Calculated properties

Within r2SCAN, solute carbon at the asymmetric (10 -6 -4 1)/(8 -6 -2 -9) interface between two hcp ruthenium grains misoriented by 70° (lowest arrangement found, 1.99 solute atoms per nm²) (remark: not checked against measurements; the solute changed the boundary's structure; a lower structure may exist) is found to have a mean E$_{seg}$ per solute from the lowest-energy site in bulk Ru, negative if bound of -1.58 eV.